* RuI₃ (#193), +3% [0001]/[11̄00] shear strain: r²SCAN+D3(BJ) mean distance to the nearest neighbour 2.684 Å, shortest distance from Ru to its first shell of neighbours 2.683 Å, longest distance from Ru to its first shell of neighbours 2.688 Å
* LuZrInAl (P4mm), on the lattice of HfZrInAl: r2SCAN mean distance to the nearest neighbour 2.975 Å, mean distance from the Lu site to its 12 nearest neighbours 3.084 Å